Task: estimate the SCAN result for a 2D slab of TaMo2S5Se (remark: doubtful: it includes the strain energy of another functional's geometry).
Answer: energy of formation -0.98 eV/atom